BrMg2N (space group P4/nmm, #129) by r²SCAN → magnetic moment per atom 0.00 μB/atom
Ra2AgFeS4 (space group P21/m) by r2SCAN+rVV10 → magnetic moment per atom 0.00 μB/atom
Ni3Se4 (space group Fd-3m, #227) by r2SCAN+rVV10 → magnetic moment per atom 0.06 μB/atom
LiBaFeTe3 (space group Cmcm) by r²SCAN → magnetic moment per atom 0.00 μB/atom
rhombohedral In2S4Zn by r²SCAN → magnetic moment per atom 0.00 μB/atom
CoSe (space group P6_3/mmc, #194) by GGA-PBEsol → magnetic moment per atom 0.00 μB/atom
Au2NbZn (space group Fm-3m, #225) by r²SCAN → magnetic moment per atom 0.00 μB/atom
Br8Na2Sn3 (space group C2/m, #12) by r2SCAN+rVV10 → magnetic moment per atom 0.00 μB/atom
AsPm2S (space group I4_1/amd, #141) by r2SCAN+rVV10 (remark: 4f moments left out) → magnetic moment per atom 0.00 μB/atom
Fe2MnNiO6 (space group R3, #146) by r2SCAN+U → magnetic moment per atom 0.50 μB/atom
Co2Sc2Ti (space group I4/mmm, #139) by GGA-PBEsol (remark: the magnetic order is undecided) → magnetic moment per atom 0.00 μB/atom
BaC6N6Nb2 (space group P6/mmm, #191) by r²SCAN (remark: the magnetic order is undecided) → magnetic moment per atom 0.24 μB/atom